Computed values

## LaAgZn (space group C2/m)
r2SCAN results
CIELAB lightness L*: 84
color coordinate a*: 0.00
CIELAB yellow-blue coordinate b*: 10
C*: 10

## PtZn2In (space group P6_3/mmc)
r2SCAN results
DOS at E_F with SOC: 0.23 per eV per atom

## Sr2Mn2O4Te (space group Pnma)
r2SCAN results
energy separation to the next valence band of the same spin: 0.28 eV

## Nb4GaC2As (space group P-6m2)
r2SCAN results
wavelength at the reflectance minimum: 630 nm
reflectance at the dip: 49 %